{"compound": "Si2H6(ads) on β-Si3N4(0001), surface termination 6.0 NH2/nm² + 6.0 NH/nm²", "system": "coverage 0.67 per nm², intact", "method": "r2SCAN+rVV10", "remark": "some Bader basins are ill defined", "q_ads (Bader, net) [e]": -0.02}